BaSrLi2Bi2Te6 (Pm); HSE03 (remark: doubtful: it includes the strain energy of another functional's geometry); energy of mixing ΔE_mix (reference states: BaLiBiTe3 and SrLiBiTe3, both in space group P21/m): 2.438 meV atom⁻¹